Relaxed structures from a DFT study of Sb on As's site at the As core of the 30° Shockley partial in GaAs (F-43m)

They can include metastable forms and reference structures, such as a clean host or a free molecule. Learned potentials proposed many of the starting structures, and made any amorphous part.

The defect in the dipole's cell (As287Ga288Sb), relaxed in r2SCAN:
576
Lattice="21.4436 -19.6645 0.9696 20.3312 19.6645 -0.8532 0 0 16.0337" pbc="T T T"
As 12.493 9.406 -0.362
Ga 28.727 10.238 -0.285
As 17.189 6.127 -0.188
As 24.152 6.126 -0.154
Ga 19.508 6.937 -0.154
Ga 26.459 6.943 -0.206
As 19.487 9.394 -0.166
As 26.428 9.394 -0.209
Ga 14.826 10.212 -0.236
Ga 21.803 10.21 -0.16
As 14.853 12.674 -0.206
Ga 17.246 3.67 -0.123
Ga 24.22 3.673 -0.1
As 21.81 12.667 -0.122
Ga 17.183 13.484 -0.134
Ga 24.123 13.491 -0.149
As 24.162 15.948 -0.066
As 17.245 15.941 -0.045
Ga 19.573 16.774 -0.021
As 12.864 -0.441 0.1
Ga 15.14 0.388 0.058
Ga 26.862 -2.859 0.236
Ga 12.95 -2.89 0.292
As 29.297 -6.933 0.402
As 31.644 -3.585 0.396
Ga 10.721 -6.232 0.483
Ga 31.625 -6.067 0.495
As 10.694 -3.814 0.479
As 8.393 -6.993 0.601
Ga 6.142 -2.876 0.733
Ga 33.999 -2.809 0.862
As 6.219 -0.403 0.869
Ga 3.955 0.427 0.973
As 41.192 -0.425 1.103
Ga 38.913 0.415 1.169
As 4.219 2.883 1.212
As 34.164 -0.368 1.289
Ga 6.575 3.704 1.267
As 6.635 6.161 1.37
Ga 34.49 3.746 1.51
As 34.529 6.186 1.541
Ga 8.987 6.929 1.55
Ga 11.328 10.253 1.615
As 11.408 2.81 1.671
As 32.19 2.994 1.679
As 13.685 6.124 1.718
Ga 29.909 6.996 1.673
As 29.894 9.432 1.692
Ga 13.733 3.661 1.79
As 27.621 6.134 1.79
Ga 16.011 6.94 1.802
As 15.997 9.399 1.782
As 22.955 9.384 1.841
Ga 18.321 10.21 1.835
Ga 25.264 10.193 1.804
As 25.249 12.639 1.841
As 18.438 2.855 1.901
As 25.381 2.856 1.91
Ga 20.745 3.669 1.915
Ga 27.679 3.679 1.852
As 20.678 6.122 1.857
Ga 22.988 6.933 1.85
As 18.337 12.668 1.873
Ga 20.656 13.487 1.89
As 23.221 -0.42 2.046
As 30.043 -0.408 1.955
Ga 18.61 0.404 2.038
Ga 25.521 0.402 2.009
As 20.703 15.944 1.977
Ga 23.019 16.782 1.955
As 16.334 -0.425 2.061
Ga 11.754 0.4 2.112
As 18.725 -16.787 2.215
Ga 21.038 -15.956 2.18
As 21.046 -3.685 2.186
Ga 16.419 -2.877 2.199
Ga 23.358 -2.872 2.19
As 21.108 -13.5 2.258
Ga 16.501 -12.67 2.316
Ga 23.43 -12.682 2.267
As 16.506 -10.221 2.336
As 23.453 -10.224 2.294
Ga 18.815 -9.406 2.293
Ga 25.779 -9.413 2.34
As 18.793 -6.954 2.272
As 25.77 -6.955 2.309
Ga 14.17 -6.17 2.336
Ga 21.105 -6.14 2.257
As 14.133 -3.721 2.271
As 28.053 -3.678 2.285
Ga 30.374 -2.821 2.322
Ga 11.892 -9.475 2.442
As 11.89 -7.051 2.448
Ga 28.096 -6.135 2.379
Ga 32.169 0.654 2.384
As 30.45 -10.256 2.483
As 32.792 -6.934 2.535
Ga 9.561 -3.15 2.544
Ga 7.221 -6.222 2.626
As 7.223 -3.791 2.701
Ga 35.133 -6.153 2.756
As 35.188 -3.693 2.847
Ga 37.541 -2.893 2.938
Ga 7.204 0.48 2.943
As 2.802 -0.415 2.962
Ga 0.526 0.422 3.028
Sb 9.529 -0.61 3.114
As 37.782 -0.439 3.158
Ga 35.5 0.365 3.261
As 7.729 2.876 3.291
As 35.615 2.853 3.468
Ga 10.155 3.572 3.608
As 10.153 6.066 3.59
Ga 33.383 6.99 3.567
As 12.49 9.403 3.646
Ga 31.086 3.849 3.694
As 31.051 6.262 3.683
Ga 12.485 6.924 3.694
Ga 28.734 10.213 3.722
As 14.95 2.846 3.832
As 28.842 2.862 3.844
As 17.195 6.129 3.821
Ga 26.462 6.944 3.802
As 19.487 9.394 3.842
As 26.429 9.391 3.798
Ga 14.822 10.215 3.774
Ga 21.803 10.208 3.849
As 14.844 12.68 3.805
As 21.915 2.852 3.932
Ga 17.259 3.675 3.885
Ga 24.217 3.669 3.909
As 24.156 6.122 3.853
Ga 19.512 6.939 3.855
As 21.807 12.664 3.885
Ga 17.175 13.485 3.88
Ga 24.119 13.482 3.859
As 24.151 15.937 3.934
Ga 22.06 0.4 4.041
Ga 28.915 0.381 3.98
As 17.231 15.944 3.977
Ga 19.559 16.776 3.995
As 12.974 -0.45 4.112
As 19.766 -0.417 4.061
As 26.63 -0.421 4.057
Ga 15.22 0.401 4.062
As 22.177 -16.782 4.18
Ga 17.575 -15.963 4.236
Ga 24.511 -15.951 4.191
As 17.581 -3.691 4.211
As 24.533 -3.69 4.22
Ga 19.88 -2.869 4.181
As 17.642 -13.506 4.306
As 24.585 -13.495 4.275
Ga 19.952 -12.684 4.27
Ga 26.923 -12.69 4.344
As 19.969 -10.227 4.297
Ga 22.286 -9.411 4.295
As 15.332 -6.967 4.338
As 22.27 -6.955 4.273
Ga 17.634 -6.143 4.279
Ga 24.59 -6.145 4.298
Ga 12.985 -2.914 4.277
Ga 26.851 -2.866 4.254
As 13.05 -10.242 4.441
As 26.953 -10.225 4.359
Ga 15.351 -9.414 4.353
As 29.299 -6.934 4.409
As 31.658 -3.584 4.401
Ga 29.288 -9.41 4.462
Ga 10.745 -6.318 4.484
Ga 31.629 -6.069 4.501
As 10.759 -3.916 4.489
As 8.398 -7.014 4.605
Ga 6.124 -2.887 4.729
Ga 34.037 -2.848 4.857
As 6.146 -0.418 4.932
Ga 32.25 0.65 4.868
Ga 3.905 0.436 5.005
As 41.149 -0.423 5.139
Ga 38.86 0.413 5.215
As 4.218 2.883 5.225
As 34.372 -0.435 5.287
Ga 6.588 3.681 5.308
As 6.639 6.143 5.393
Ga 34.51 3.751 5.49
As 32.226 2.974 5.645
As 34.538 6.189 5.552
Ga 8.989 6.922 5.562
Ga 11.327 10.251 5.624
As 11.424 2.791 5.682
As 13.686 6.122 5.724
Ga 29.904 7.005 5.716
As 29.894 9.439 5.72
Ga 13.739 3.66 5.795
Ga 27.671 3.684 5.832
As 27.617 6.139 5.801
Ga 16.011 6.939 5.808
As 15.998 9.398 5.788
As 22.963 9.393 5.849
Ga 18.322 10.207 5.843
Ga 25.273 10.208 5.813
As 25.269 12.658 5.845
As 9.571 -0.636 5.859
As 18.442 2.858 5.913
As 25.376 2.856 5.92
Ga 20.749 3.672 5.926
As 20.683 6.126 5.866
Ga 22.994 6.939 5.857
As 18.338 12.664 5.879
Ga 20.656 13.483 5.898
As 30.24 -0.352 5.951
Ga 25.485 0.402 6.047
As 20.706 15.939 5.981
Ga 23.021 16.774 5.959
As 16.338 -0.421 6.092
As 23.197 -0.422 6.074
Ga 11.771 0.368 6.072
Ga 18.616 0.408 6.06
As 18.712 -16.788 6.229
Ga 21.029 -15.956 6.194
As 21.043 -3.687 6.203
Ga 16.421 -2.875 6.211
Ga 23.353 -2.873 6.204
As 21.104 -13.5 6.27
Ga 16.506 -12.666 6.325
Ga 23.427 -12.679 6.28
As 23.454 -10.221 6.304
Ga 18.815 -9.405 6.306
Ga 25.782 -9.408 6.35
As 18.792 -6.953 6.288
As 25.778 -6.947 6.318
Ga 14.17 -6.163 6.349
Ga 21.102 -6.14 6.271
As 14.134 -3.713 6.288
As 28.076 -3.659 6.29
Ga 30.402 -2.785 6.321
As 16.507 -10.219 6.351
Ga 28.107 -6.122 6.386
Ga 9.581 -3.02 6.442
As 30.45 -10.262 6.49
Ga 11.893 -9.473 6.472
As 11.892 -7.048 6.485
As 32.788 -6.935 6.546
Ga 7.243 -6.184 6.624
As 7.255 -3.743 6.691
Ga 35.127 -6.152 6.777
As 35.173 -3.692 6.882
Ga 7.507 0.366 6.887
Ga 37.521 -2.881 6.96
As 2.788 -0.426 6.982
Ga 0.525 0.425 7.042
As 37.698 -0.42 7.212
Ga 35.403 0.442 7.347
As 7.806 2.809 7.294
As 35.597 2.899 7.49
Ga 10.185 3.577 7.623
As 10.165 6.068 7.595
Ga 33.38 6.98 7.582
Ga 31.086 3.73 7.682
As 31.071 6.18 7.685
Ga 12.49 6.928 7.701
As 12.494 9.405 7.653
Ga 28.73 10.25 7.729
As 14.938 2.852 7.842
As 28.813 2.885 7.844
As 17.192 6.13 7.829
Ga 26.46 6.948 7.812
As 26.433 9.401 7.807
Ga 14.826 10.212 7.782
As 14.852 12.674 7.812
Ga 28.999 0.44 7.916
As 21.917 2.855 7.944
Ga 17.252 3.674 7.893
Ga 24.22 3.676 7.919
As 24.154 6.129 7.864
Ga 19.511 6.94 7.863
As 19.489 9.396 7.851
Ga 21.806 10.212 7.857
As 21.814 12.668 7.893
Ga 17.182 13.483 7.885
Ga 24.127 13.492 7.863
As 24.168 15.946 7.937
As 26.699 -0.409 8.035
As 17.245 15.94 7.975
Ga 19.573 16.773 8.002
As 12.862 -0.433 8.127
As 19.749 -0.416 8.089
Ga 15.134 0.403 8.055
Ga 22.041 0.402 8.066
As 22.18 -16.781 8.187
Ga 24.515 -15.952 8.201
As 17.569 -3.688 8.23
As 24.542 -3.683 8.227
Ga 19.871 -2.869 8.196
Ga 17.575 -15.958 8.253
As 17.641 -13.501 8.319
As 24.587 -13.495 8.285
Ga 19.953 -12.682 8.283
As 19.972 -10.225 8.307
Ga 22.289 -9.409 8.305
As 22.275 -6.953 8.282
Ga 17.626 -6.14 8.293
Ga 24.595 -6.14 8.305
Ga 12.955 -2.887 8.274
Ga 26.862 -2.858 8.255
Ga 26.926 -12.691 8.356
As 26.953 -10.226 8.367
Ga 15.344 -9.411 8.366
As 15.321 -6.962 8.355
As 29.296 -6.936 8.418
As 31.643 -3.586 8.413
As 13.043 -10.244 8.468
Ga 29.288 -9.411 8.468
Ga 10.718 -6.197 8.468
Ga 31.624 -6.069 8.512
As 10.693 -3.769 8.467
As 8.398 -6.979 8.61
Ga 6.146 -2.869 8.732
Ga 33.997 -2.811 8.881
As 6.27 -0.41 8.886
Ga 3.991 0.418 8.968
As 41.18 -0.428 9.148
Ga 38.903 0.414 9.202
As 4.238 2.873 9.222
As 34.161 -0.37 9.308
Ga 6.614 3.645 9.294
As 6.65 6.121 9.387
Ga 34.491 3.744 9.533
As 34.532 6.184 9.569
Ga 8.991 6.923 9.563
Ga 11.329 10.251 9.631
As 9.436 -0.572 9.733
As 11.415 2.796 9.7
As 32.191 2.994 9.698
As 13.685 6.125 9.733
Ga 29.91 7.01 9.691
As 29.891 9.45 9.711
Ga 13.724 3.661 9.808
As 27.624 6.143 9.808
Ga 16.01 6.94 9.818
As 16 9.4 9.799
Ga 25.273 10.213 9.82
As 18.43 2.857 9.921
As 25.383 2.86 9.928
Ga 20.74 3.671 9.933
Ga 27.681 3.686 9.869
As 20.679 6.125 9.875
Ga 22.99 6.94 9.868
As 22.963 9.394 9.858
Ga 18.324 10.212 9.852
As 18.342 12.67 9.89
As 25.269 12.663 9.852
Ga 20.664 13.489 9.907
As 30.044 -0.409 9.972
Ga 25.523 0.406 10.029
As 20.721 15.947 9.993
Ga 23.042 16.783 9.966
As 16.263 -0.413 10.099
As 23.224 -0.418 10.07
Ga 11.61 0.351 10.094
Ga 18.56 0.406 10.069
As 18.724 -16.789 10.236
Ga 21.037 -15.956 10.202
As 21.046 -3.685 10.21
Ga 16.391 -2.866 10.221
Ga 23.358 -2.87 10.21
As 21.108 -13.501 10.278
Ga 16.502 -12.668 10.337
Ga 23.43 -12.682 10.289
As 23.454 -10.225 10.313
Ga 18.816 -9.405 10.314
As 18.794 -6.953 10.295
As 25.771 -6.954 10.326
Ga 21.105 -6.139 10.278
As 14.097 -3.689 10.298
As 28.054 -3.679 10.301
Ga 30.374 -2.822 10.339
As 16.507 -10.218 10.36
Ga 25.779 -9.412 10.357
Ga 14.15 -6.138 10.358
Ga 28.097 -6.136 10.396
Ga 32.168 0.655 10.402
As 30.451 -10.261 10.496
Ga 11.872 -9.408 10.473
As 11.849 -6.963 10.486
Ga 9.533 -2.858 10.466
As 32.792 -6.935 10.551
Ga 7.242 -6.175 10.635
As 7.258 -3.741 10.699
Ga 35.133 -6.153 10.774
As 35.188 -3.694 10.865
Ga 7.579 0.38 10.93
Ga 37.542 -2.895 10.958
As 2.857 -0.416 10.976
Ga 0.565 0.419 11.051
As 37.775 -0.442 11.185
Ga 35.496 0.362 11.282
As 7.791 2.832 11.319
As 35.617 2.848 11.487
Ga 10.164 3.601 11.621
As 10.163 6.085 11.604
Ga 33.377 7.01 11.581
Ga 31.086 3.854 11.71
As 31.051 6.269 11.699
Ga 12.491 6.932 11.711
As 12.495 9.409 11.663
Ga 28.737 10.242 11.738
As 17.188 6.126 11.838
Ga 26.464 6.956 11.818
As 26.433 9.408 11.815
Ga 14.826 10.219 11.79
As 14.848 12.684 11.822
As 14.925 2.852 11.853
As 21.914 2.855 11.948
As 28.844 2.865 11.86
Ga 17.243 3.669 11.905
Ga 24.217 3.673 11.925
As 24.158 6.129 11.87
Ga 19.507 6.938 11.872
As 19.489 9.395 11.858
Ga 21.806 10.212 11.865
As 21.818 12.669 11.901
Ga 17.18 13.487 11.897
Ga 24.132 13.493 11.873
Ga 28.918 0.383 11.996
As 17.241 15.945 11.994
As 24.178 15.95 11.951
Ga 19.572 16.776 12.011
As 12.762 -0.429 12.149
As 19.748 -0.415 12.074
As 26.634 -0.42 12.073
Ga 15.06 0.402 12.083
Ga 22.047 0.402 12.056
As 22.192 -16.784 12.194
Ga 24.53 -15.96 12.201
As 17.563 -3.684 12.228
As 24.536 -3.69 12.236
Ga 19.867 -2.868 12.198
Ga 17.576 -15.965 12.255
As 17.644 -13.507 12.323
As 24.594 -13.502 12.289
Ga 19.954 -12.684 12.289
Ga 26.932 -12.697 12.349
As 19.972 -10.228 12.314
Ga 22.288 -9.411 12.312
As 22.273 -6.956 12.289
Ga 17.624 -6.136 12.294
Ga 24.592 -6.144 12.314
Ga 12.921 -2.873 12.3
Ga 26.854 -2.866 12.27
As 26.956 -10.229 12.369
Ga 15.346 -9.399 12.368
As 15.318 -6.951 12.353
As 29.3 -6.935 12.425
As 31.658 -3.585 12.417
As 13.041 -10.215 12.453
Ga 29.29 -9.411 12.475
Ga 10.68 -6.122 12.498
Ga 31.629 -6.069 12.518
As 10.628 -3.669 12.503
As 8.389 -6.979 12.624
Ga 6.164 -2.887 12.742
Ga 34.035 -2.849 12.874
As 6.344 -0.428 12.895
Ga 32.248 0.651 12.885
Ga 4.056 0.422 12.98
As 41.166 -0.423 13.151
Ga 38.873 0.413 13.229
As 4.247 2.88 13.232
As 34.366 -0.436 13.306
Ga 6.605 3.685 13.302
As 6.647 6.148 13.396
Ga 34.509 3.752 13.501
As 34.538 6.19 13.556
Ga 8.992 6.932 13.575
Ga 11.329 10.255 13.641
As 11.386 2.795 13.698
As 32.226 2.976 13.66
As 13.678 6.115 13.745
Ga 29.905 7.014 13.73
As 29.89 9.45 13.733
Ga 13.71 3.648 13.82
Ga 27.672 3.688 13.846
As 27.618 6.144 13.816
Ga 16.004 6.934 13.826
As 15.997 9.395 13.805
Ga 25.273 10.212 13.831
As 18.432 2.856 13.928
As 25.377 2.858 13.935
Ga 20.743 3.669 13.942
As 20.679 6.124 13.882
Ga 22.992 6.939 13.874
As 22.962 9.394 13.866
Ga 18.322 10.207 13.859
As 18.343 12.665 13.895
As 25.269 12.664 13.867
Ga 20.663 13.487 13.913
As 30.24 -0.352 13.968
As 20.721 15.944 13.998
Ga 23.041 16.781 13.975
As 16.279 -0.417 14.083
As 23.199 -0.422 14.081
Ga 11.524 0.354 14.129
Ga 18.574 0.404 14.059
Ga 25.487 0.403 14.059
As 18.72 -16.788 14.244
Ga 21.038 -15.959 14.207
As 21.042 -3.687 14.212
Ga 16.39 -2.869 14.223
Ga 23.353 -2.873 14.217
As 21.109 -13.502 14.284
Ga 16.507 -12.665 14.337
Ga 23.432 -12.682 14.292
As 23.457 -10.223 14.318
Ga 18.816 -9.404 14.319
As 18.792 -6.953 14.297
As 25.78 -6.947 14.331
Ga 21.103 -6.14 14.283
As 14.094 -3.695 14.301
As 28.077 -3.659 14.306
Ga 30.402 -2.785 14.338
As 16.508 -10.217 14.36
Ga 25.784 -9.408 14.36
Ga 14.152 -6.144 14.362
Ga 28.108 -6.122 14.402
As 30.452 -10.255 14.507
Ga 11.874 -9.419 14.467
As 11.853 -6.978 14.467
As 32.79 -6.932 14.563
Ga 9.532 -2.86 14.584
Ga 7.242 -6.174 14.654
As 7.253 -3.735 14.732
Ga 35.129 -6.151 14.793
As 35.175 -3.69 14.898
Ga 7.479 0.404 14.944
Ga 37.524 -2.88 14.973
As 2.857 -0.416 14.958
Ga 0.575 0.421 15.033
As 37.7 -0.419 15.222
As 9.627 -0.562 15.3
As 7.757 2.85 15.322
Ga 35.404 0.444 15.359
As 35.598 2.902 15.501
Ga 10.145 3.591 15.624
As 10.157 6.079 15.616
Ga 33.379 6.979 15.58
Ga 31.085 3.729 15.697
As 31.071 6.179 15.696
Ga 12.487 6.929 15.72
Ga 28.998 0.44 15.932
As 14.933 2.84 15.859
As 28.813 2.885 15.858
As 26.698 -0.409 16.049
As 21.916 2.852 15.957
As 19.75 -0.419 16.076
Ga 22.042 0.399 16.068
As 22.19 -16.783 16.199
Ga 24.523 -15.956 16.207
As 17.569 -3.691 16.228
As 24.543 -3.684 16.24
Ga 19.87 -2.871 16.203
Ga 17.578 -15.958 16.265
As 17.642 -13.501 16.331
As 24.591 -13.498 16.295
Ga 19.954 -12.682 16.295
As 19.973 -10.226 16.32
Ga 22.29 -9.41 16.318
As 22.275 -6.953 16.295
Ga 17.626 -6.143 16.299
Ga 24.596 -6.141 16.319
Ga 26.924 -12.681 16.356
As 13.042 -10.244 16.446
As 26.953 -10.219 16.378
Ga 15.345 -9.415 16.373
As 15.322 -6.967 16.353
Ga 29.288 -9.408 16.485
